Q: What does DD-r2SCAN give for N replacing O paired with Sn replacing Ga (N_O–Sn_Ga) in β-Ga2O3 in C2/m, No. 12 (most favourable atomic arrangement for each defect charge) (remark: the pair may not be bound; not checked against measurements)?
A: The lowest principal value of the elastic dipole (positive if it expands the crystal) (charge +2, Fermi level at the valence band top) is 0.6 eV, the middle principal value of the elastic dipole (positive if it expands the crystal) (charge +2, Fermi level at the valence band top) is 13.8 eV and the highest principal value of the elastic dipole (positive if it expands the crystal) (charge +2, Fermi level at the valence band top) is 18.0 eV.

Task: estimate the r2SCAN result for InAlP2 (P-4m2) doped with germanium to 3.4×10²⁰ cm⁻³ (3.12% of the aluminum sites) (ordered-alloy model, periodic arrangement of neutral dopant atoms, cell size and shape as in the undoped r2SCAN bulk) (remark: not checked against measurements).
Answer: mean linear lattice strain if the cell were freed 0.065 %, lattice strain along c if the cell were freed 0.012 %, lattice strain perpendicular to c if the cell were freed 0.091 %, linear lattice strain per dopant density 1.90 Å³ and computed change in the band gap from the dopants' lattice strain alone 0.006 eV

Q: What does r2SCAN give for the Si-site vacancy in the interface region of SiO2 on a 4H-SiC(1-100) substrate (in 4H-SiC, 1.9 Å from interface 1, site coordinated by 4 C) (remark: one site in one model; one charge is only metastable; the same calculation in HSE06 missed its lab check)?
A: The transition level above valence band of 4H-SiC (-2/-3) is 2.67 eV and the transition level above valence band of 4H-SiC (-3/-4) is 3.27 eV.

Task: estimate the r2SCAN+rVV10 result for a single palladium atom on the (100) face of silver (remark: this method missed its lab check on barriers).
Answer: hopping diffusion barrier in the easiest direction 0.843 eV and barrier for exchange with a surface atom 0.609 eV

Task: estimate the r2SCAN ΔSCF on r2SCAN+rVV10 geometries result for a Ta atom (bonded to 5 Cl, and to F of the surface) of intact adsorbed TaCl5 on Si(100)-(2×1):F with F–Si–Si–F dimers (adsorbate coverage of 0.85 per nm²) (remark: its lab check passed, but had no case like this; its calibration, in a metal, may not carry over; less sure, as electrons probably drifted into a level that the hole pulls down; less sure for a transition metal in a compound).
Answer: core-level Ta 4f7/2 binding energy (from the vacuum level of the adsorbate-free surface, calibrated to one measured line) 32.71 eV

Task: estimate the r2SCAN+rVV10 result for the bilayer of WSSe (Se-W-S from the bottom) over WSSe (S-W-Se from the bottom) along the sliding path from AbA BcB to AbA CaC (2 GPa out-of-plane compression, bottom-to-top site notation, anions capitalized) (remark: not checked against measurements).
Answer: energy of a shear domain wall (Frenkel-Kontorova model) 1.197 eV/nm, energy of a tensile domain wall (Frenkel-Kontorova model) 1.900 eV/nm and width of a tensile domain wall (Frenkel-Kontorova model) 5.54 nm

Task: estimate the transition-state theory on r2SCAN+rVV10 result for the reaction Si-CH3 + CH3OH → Si-OCH3 + CH4 of one molecule with one Si-CH3 bond in porous carbon-doped oxide (SiCOH) with a methyl-to-silicon ratio of 2:3 (Si27C18O45H54 supercell) (for one 1.84 Å Si–C bond selected for low transition-state energy, attacked Si coordinated by 3 O and 1 C, leaving C by 3 H and 1 Si, at 111°, 111° and 112° to the breaking bond) (remark: not checked against measurements; the glass is a bond-switching model; no tunnelling or back reaction).
Answer: log10 of the prefactor in s⁻¹ (including the zero-point term, 25 °C) 13.2, log10 of the rate constant in s⁻¹ (once the molecule is beside the bond, 400 °C) -3.2, log10 of the rate per bond in s⁻¹ (in equilibrium with the gas at 1 bar, 400 °C) -6.2, log10 of the prefactor in s⁻¹ (including the zero-point term, 400 °C) 12.1, log10 of the rate constant in s⁻¹ (once the molecule is beside the bond, 900 °C) 3.0 and log10 of the rate per bond in s⁻¹ (in equilibrium with the gas at 1 bar, 900 °C) -1.4

Task: estimate the harmonic transition-state theory on rev-vdW-DF2 result for the reaction Cu(P(CH3)3)(Cp)* → Cu(cyclo[CCHCHCHCH])(P(CH3)3)* + H* on Al-terminated θ-CuAl2(001) precovered with 2.7 CH3CH(CH2)CH3 per nm² (1.83 nm² cell) (remark: this method missed its lab check on clean surfaces' barriers; the surface itself rearranges; a bond is so stretched that an adsorbate may be little more than its pieces; the layer rearranges into a higher form than its reference, and a lower one may exist; the barrier may be far too high, as the path may not begin at the reactant's lowest pose; the search may have missed a lower arrangement of the layer; may be too fast, as any rise to the separated fragments isn't counted).
Answer: log10 of the forward rate constant in s⁻¹ (200 °C) 6.0, log10 of the forward rate constant in s⁻¹ (300 °C) 7.6 and log10 of the forward rate constant in s⁻¹ (400 °C) 8.7

Task: estimate the r2SCAN+rVV10 result for SiMe4 adsorbed on bare MgO(100) (coverage 0.71 per nm², intact).
Answer: deformation energy of the surface 0.01 eV, deformation energy of the adsorbate 0.01 eV, interaction energy of the deformed adsorbate and surface -0.44 eV and nonlocal dispersion term of the adsorption energy -0.25 eV

Q: What does r2SCAN give for an O atom (bonded to 4 Zn; 3.64 Å from the defect) at interstitial H (charge +1; as a hydroxyl; nearest metals Zn at 2.4 Å, Zn at 2.4 Å, Zn at 2.5 Å, Zn at 2.6 Å and Zn at 2.8 Å) in amorphous Ga-Zn oxide (Ga:Zn = 1:5) (remark: such values missed their lab check; a learned potential made the glass; includes a lasting rearrangement of the glass)?
A: The quadrupole coupling C_Q of ¹⁷O is 1.48 MHz and the field-gradient asymmetry η is 0.69.

Task: estimate the DLPNO-CCSD(T)/CBS//B3LYP-D4 plus ωB97M-V/SMD solvation result for the Si(OH)3-NHSiH3 + H2O reaction in aqueous solution (Si–N cleavage, silicon nitride cluster model) (1 further explicit water, in pure water, associative path) (remark: this method missed its lab check; in ωB97M-V/SMD it lies below a neighboring minimum, so is no barrier from that side).
Answer: Gibbs energy of the second transition state relative to the separated reactants (Si-N breaks, 25 °C) 31.1 kJ/mol

Task: estimate the rev-vdW-DF2//r2SCAN+rVV10 result for the etch step (*N)3SiF + Cl(g) → (*N)2SiClF + *N• (Cl• breaking the Si-N back bond, from the Si side) on a-Si3N4 (4.3 F nm⁻², 4.3 NH nm⁻²) (r(Si–F) 1.58 Å, r(Si–N) 1.73, 1.77 and 1.80 Å in the initial state, scission of the 1.80 Å bond, 1.16 nm² cell) (remark: r2SCAN+rVV10 missed its lab check on barriers; a barrierless path may exist; a lower path may exist; for an etchant aimed at that atom, though a free one may go elsewhere; its edge-sharing tetrahedra may be unusually reactive; one patch of a glass that a learned potential made; one site of one small amorphous model; semilocal DFT tends to lower or remove radicals' barriers; the surface is metastable, as it has a lower form).
Answer: activation barrier (from the adsorbed state) 0.35 eV and reverse barrier 1.04 eV

Task: estimate the PBEsol result for a single oxygen atom on the (10-10) face of ruthenium (remark: the same calculation in r2SCAN+rVV10 missed its lab check on barriers).
Answer: hopping diffusion barrier in the easiest direction 0.481 eV

Task: estimate the DD-PBE0 on HSE06 geometries result for Sc replacing Zr paired with Y replacing Zr (Sc_Zr–Y_Zr) in monoclinic O2Zr in P2_1/c, No. 14 (charge -1, spin 1/2, about C1 symmetry, nucleus: Y with 7 O at 2.16 to 2.36 Å, part of the defect, 2.36 Å from the atom with the most spin) (remark: this charge is never the stable one).
Answer: net spin on the atom (in its Voronoi cell) -0.005 electrons

Q: What does r2SCAN+rVV10 give for the band of the symmetric Ti-Cl stretch of Cl bonded to Rh and Ti (mixed with the Rh-Cl stretch of Cl bonded to Rh and Ti; one mode per cell) at the reacting site after the step TiCl4 → TiCl3* + Cl* on adsorbate-free Rh(111) (cell area 1.0 nm²) (remark: not checked against measurements; the product may have lower forms)?
A: The infrared intensity (per cell, field normal to the surface) is 15 km/mol.

Task: estimate the HISS result for vanadium (V, which isn't a vacancy) on Si's site next to a vacancy of C in 4H-SiC in P63mc (on the hexagonal site of C and the hexagonal site of Si, net spin 2 μB at charge +1 and 1 μB at charge 0) (remark: the spin is unsure).
Answer: mass-weighted displacement ΔQ between the charge states (+1/0) 1.58 amu^½ Å and largest displacement of an atom between the charge states (+1/0) 0.14 Å

Q: What does harmonic transition-state theory on optB88-vdW//rev-vdW-DF2 give for the reaction Al(N(CH3)2)3* → Al(N(CH3)2)2* + N(CH3)2* on Al/Ni-terminated NiAl(110) precovered with 2.4 Me-amd per nm² (1.64 nm² cell, Me-amd: N,N'-dimethylacetamidinate) (remark: the same calculation in rev-vdW-DF2 missed its lab check on clean surfaces' barriers; the saddle has no imaginary mode on a rigid slab; any barrier to entering the layer is left out; may be too fast, as any rise to the separated fragments isn't counted)?
A: The log10 of the reaction probability per collision from the gas (300 °C, if the layer doesn't block it) is -4.0.

Q: What does HSE06 on r2SCAN geometries give for an O atom (bonded to 3 Ga; 2.78 Å from the defect) at an O vacancy (charge +2; the missing O was bonded to 2 Ga and 1 Zn; nearest metals Ga at 2.2 Å, Zn at 2.5 Å, Ga at 2.9 Å, Ga at 3.0 Å and Ga at 3.2 Å) in amorphous In-Ga-Zn oxide (In:Ga:Zn = 1:4:1) (remark: such values missed their lab check; a learned potential made the glass; includes a lasting rearrangement of the glass)?
A: The quadrupole coupling C_Q of ¹⁷O is 6.83 MHz.

Q: What does HSE06 give for C replacing O (C_O) in cassiterite (O2Sn) (charge +3, spin 1/2, about C1 symmetry, nucleus: Sn with 6 O at 1.98 to 2.29 Å, 3.16 Å from the atom with the most spin) (remark: this charge is never the stable one; a lower, rearranged state exists; the isotropic part lacks core polarization)?
A: The isotropic ¹¹⁹Sn hyperfine coupling a is -106 MHz and the axial ¹¹⁹Sn hyperfine coupling b (A∥ = a + 2b) is -6.73 MHz.

Q: What does LAK on r2SCAN geometries give for an O atom (bonded to 2 In and 1 Ga at 1.83 to 2.11 Å) in amorphous 2:1:1 indium-gallium-zinc oxide (quenched sample no. 8, free of defects) (remark: such values missed their lab check; a learned potential made the glass)?
A: The quadrupole coupling C_Q of ¹⁷O is 4.52 MHz.

Task: estimate the ωB97M-V//ωB97X-D3(BJ) result for gaseous Se(OiPr)2 (name: diisopropoxoselenium).
Answer: Se 4p share of the extra electron's orbital in the relaxed anion 58 %, O 2p share of the extra electron's orbital in the relaxed anion 35 % and root-mean-square radius of the extra electron's orbital in the relaxed anion 1.9 Å

Task: estimate the HSE06 result for Ba replacing Hf paired with Nb replacing Hf (Ba_Hf–Nb_Hf) in monoclinic HfO2 (charge 0, spin 1/2, about C1 symmetry, nucleus: O with 1 O at 2.04 Å and 4 Hf at 2.13 to 2.77 Å, with the most spin) (remark: this charge is never the stable one).
Answer: isotropic ¹⁷O hyperfine coupling a -82.9 MHz, axial ¹⁷O hyperfine coupling b (A∥ = a + 2b) -87.7 MHz, quadrupole coupling eQVzz/h of ¹⁷O -7.50 MHz, field-gradient asymmetry η 0.11, net spin on the atom (in its Voronoi cell) 0.532 electrons and net s spin on the atom (in its PAW sphere) 0.014 electrons

Q: What does PBEsol (partly with r2SCAN force constants) + T-matrix and Boltzmann transport give for Mg in an interstitial position (Mg_i) in cubic GaSb (defects of charge +2 at 1 × 10²⁰ cm⁻³, no scattering by free electrons or holes) (remark: the same calculation in r2SCAN missed its lab check on dopants that give free carriers; the defect's scattering is probably a little low; the host's gap nearly or wholly closes in this functional)?
A: The mean phonon-defect scattering rate (0.5 THz) is 0.013 ns⁻¹, the mean phonon-defect scattering rate (1 THz) is 0.59 ns⁻¹, the mean phonon-defect scattering rate (1.5 THz) is 22 ns⁻¹, the mean phonon-defect scattering rate (2 THz) is 40 ns⁻¹ and the mean phonon-defect scattering rate (3 THz) is 56 ns⁻¹.

Task: estimate the r2SCAN+rVV10 result for a loss peak (mostly the scissor of NH2 bonded to two Mo) in the infrared difference spectrum (after less before, reacting groups only, field normal to the surface, 20 cm-1 line width) of the step NH2* → NH* + H* (earlier: NH2 is adsorbed alone) on adsorbate-free Mo(110) (cell area 1.1 nm²) (remark: not checked against measurements; the product may have lower forms).
Answer: infrared intensity lost (per cell, as that of one line of the same height) 32 km/mol